First-principles data

NaLiNb2O6 (R3, #146) by PBEsol (remark: doubtful: it includes the strain energy of another functional's geometry) -> alloy formation enthalpy from the R3c parent compounds LiNbO3 and NaNbO3 15.23 meV atom⁻¹